Calculated properties

CH3C* decomposition to CH3* + C* on Ni/Si-terminated NiSi (010) (axes ordered b < a < c) by optB88-vdW//rev-vdW-DF2 (remark: the same calculation in rev-vdW-DF2 missed its lab check; the barrier may be too low, as DFT didn't follow the whole path) -> reaction barrier measured from the adsorbed reactant 1.36 eV
4H-SiC, point defect Ta_Si, 4H polytype, charge -1, spin 1, on the quasi-cubic site of Si, about C3v symmetry, nucleus: Ta with 5 C at 2.07 to 2.77 Å, part of the defect and with the most spin by DD-PBE0 on HSE06 geometries -> local spin population from Voronoi analysis 0.991 electrons
gas-phase dissociation Ru(allyl)Br(CO) → Ru(allyl)Br + CO by CCSD(T)//ωB97X-D3(BJ) (remark: not checked against measurements; some of this molecule's thresholds have a large triples correction) -> energy required to break the bond at T = 0 K 2.10 eV
carbon-doped InAlP2 (P-4m2) with [C_In] = 1.4×10²¹ cm⁻³ (12.5% of that sublattice), ordered alloy, neutral dopants (periodic supercell), pristine r2SCAN lattice, site symmetry Cs, spin-orbit coupling excluded by HSE06 on r2SCAN geometries (remark: not checked against measurements; another form is close in energy, and other methods may prefer it; one dopant per cell can't show mixed charge states) -> number of itinerant carriers in the host bands per dopant 0.00
adsorbed molybdenum cluster of 5 atoms on clean monoclinic WO3(001), most favorable adsorption geometry found, cluster unreacted with the surface by rev-vdW-DF2 (remark: the same calculation in r2SCAN+rVV10 missed its lab check; includes a change of depth between the clusters; rests on an intact structure that is metastable against reacting with the surface) -> energy required to break up into separate 3- and 2-atom clusters on the surface 0.39 eV
short-circuited TiN(111)/Hf0.5Zr0.5O2(001)/TiN(111) capacitor with a polar Pca2_1 film and Ti-terminated electrodes, 8 cation layers thick, ordered alloy, rock-salt TiN strained to match the film, abrupt interfaces, single domain, polarization referenced to cubic fluorite, 1/2 extra F per outermost cation at the top interface, polarization pointing toward that interface by LDA on r2SCAN+rVV10 geometries (remark: not checked against measurements; sensitive to spin) -> internal electric field along the film normal (positive along the polarization) -0.5 MV/cm
gas-phase reaction Ir(OH)2F4 + H2O → Ir(OH)3F3 + HF by CCSD(T)//ωB97X-D3(BJ) (remark: the same calculation in ωB97M-V missed its lab check on activation energies; strong spin-orbit coupling is left out; its basis overbinds saddles with such heavy atoms, so the barrier is probably too low) -> transition-state enthalpy relative to the free reactants at 298 K for the quartet pathway 156.7 kJ/mol
Y-doped polar orthorhombic ZrO2 (Pca2₁) with Y on 12.5% of cation sites and charge-compensating vacancies on 3.12% of O sites, film orientation (001), biaxial strain -2%, alloy model: one Zr28Y4O62 SQS, domain state: single, tensor axes: 1 = long axis, 3 = P direction from the fluorite reference by r2SCAN (remark: not checked against measurements; a more distorted form of the stress-free polar phase is lower; linear only in small strains) -> elastic stiffness C11 351 GPa, elastic stiffness C22 380 GPa, elastic stiffness C33 408 GPa, elastic stiffness C23 154 GPa, elastic stiffness C13 121 GPa, elastic stiffness C12 186 GPa
cyclo[CH(SiCl3)CHCHCHCH]* → cyclo[CH(SiCl2)CHCHCHCH]* + Cl* on the Mo/Si-terminated tetragonal MoSi2(110) surface by r2SCAN+rVV10//rev-vdW-DF2 (remark: the same calculation in rev-vdW-DF2 missed its lab check; the barrier may be far too high, as the path may not begin at the reactant's lowest pose; DFT didn't follow the whole path; the saddle is mainly another motion than the bond's breaking) -> reaction barrier measured from the adsorbed reactant 0.65 eV, apparent activation barrier, referenced to the gas-phase reactant -1.28 eV
hydrolysis of the Si–F bond of Si(OH)3-F in water, with 1 more explicit water, in pure H2O, adduct-forming associative path by PBE0-D3(BJ)/SMD//B3LYP-D4 (remark: this method missed its lab check) -> relative Gibbs energy of the pre-reactive complex (25 °C, separated reactants as zero) 5.1 kJ/mol, ΔGIM relative to the sum of the isolated reactants (adduct intermediate, T = 25 °C) 37.5 kJ/mol, ΔG(separated reactants → TS2) for Si–F bond cleavage with 2 transfers of H at 25 °C 95.1 kJ/mol, Gibbs energy ΔG of the post-reactive complex relative to the reactants at infinite separation (25 °C) 30.7 kJ/mol
monoclinic ZrO2 (P21/c), Nb_Zr–Hf_Zr complex, defect charge of +1 by r2SCAN (remark: such values missed their lab check) -> initial-state shift in O 1s core-electron binding energy (ΔCEBE) from its perfect-crystal value, for a single atom 0.9 Å from the defect center 0.18 eV, initial-state shift in O 1s core-electron binding energy (ΔCEBE) from its perfect-crystal value, for a single atom 2.1 Å from the defect center 0.60 eV, initial-state shift in O 1s core-electron binding energy (ΔCEBE) from its perfect-crystal value, for a single atom 2.2 Å from the defect center 0.13 eV, initial-state shift in O 1s core-electron binding energy (ΔCEBE) from its perfect-crystal value, for a single atom 2.4 Å from the defect center 0.45 eV, initial-state shift in O 1s core-electron binding energy (ΔCEBE) from its perfect-crystal value, for a single atom 2.7 Å from the defect center 0.48 eV, oxygen 1s initial-state chemical shift in binding energy, referenced to the perfect lattice and averaged over the 2 atoms in the lower-valued of 2 distinct sets lying 2.9 Å from the centre of the defect 0.15 eV
β-Si3N4(0001) with OH and NH coverages of 6.0 and 6.0 nm⁻², etch step (*N)Si(OH)3 + H2O(g) → *NH + Si(OH)4(g) (H2O breaking the last Si-N back bond, with a neighbouring group of the surface as the proton's relay; once the site has reacted with 2 H2O), 1.50 nm² slab model by transition-state theory on HSE06-D3(BJ)//r2SCAN+rVV10 with a ωB97M-V cluster correction (remark: r2SCAN+rVV10 missed its lab check on barriers; the reference surface relaxed to a lower form; the surface is metastable, as it has a lower form) -> log10 of the forward rate per vacant site (s⁻¹) from the gas at a reactant partial pressure of 1 Torr and 25 °C -21.4, log10 of the forward rate per vacant site (s⁻¹) from the gas at a reactant partial pressure of 1 Torr and 250 °C -12.0, log10 of the forward rate per vacant site (s⁻¹) from the gas at a reactant partial pressure of 1 Torr and 600 °C -7.0, log10 of the rate constant in s⁻¹ for reaction from the adsorbed state at 25 °C -19.7, log10 of the rate constant in s⁻¹ for reaction from the adsorbed state at 250 °C -6.4, log10 of the rate constant in s⁻¹ for reaction from the adsorbed state at 600 °C 0.7
the reaction H2O2* → OOH* + H* on Rh(111) precovered with 6.0 Cl per nm², 1.01 nm² cell by RPBE//rev-vdW-DF2 (remark: the clean surface's value is doubtful) -> ETS(covered) − ETS(clean), both relative to the gas phase 0.23 eV
ZnO, V_O–Ag_Zn complex, charge +2, spin 1/2, about Cs symmetry, nucleus: O with 3 Zn at 1.94 to 2.00 Å and 1 Ag at 2.04 Å, 2.04 Å from the atom with the most spin, mean of 2 alike by HSE06 -> p-projected spin magnetization within the atom's PAW sphere 0.117 electrons
an adlayer of CH on Al-terminated NiAl(100), 1.0 nm² cell by rev-vdW-DF2 (remark: lies above a mixture of thinner and denser layers in rev-vdW-DF2) -> WF at 6.0 per nm² 3.73 eV, Δq_Bader per adsorbate (mean, negative for electron gain) at 6.0 nm⁻² -2.09 e
fluorosilicate glass (SiOF) with 7% F (modelled as Si36F8O68), reaction Si-F + H2S → Si-SH + HF of one molecule with one Si-F bond, at one 1.58 Å bond picked as typical, with the attacked Si bonded to F at 1.58, O at 1.60, O at 1.60 and O at 1.62 Å, and the leaving F to 1 Si, at the transition state by r2SCAN+rVV10 (remark: the glass is a bond-switching model) -> partial charge of the attacked silicon from Bader analysis 3.15 e, atoms-in-molecules (AIM) net charge of the leaving fluorine -0.78 e, Bader charge q of the S from the incoming molecule -0.44 e, Bader charge of the transferred hydrogen 0.50 e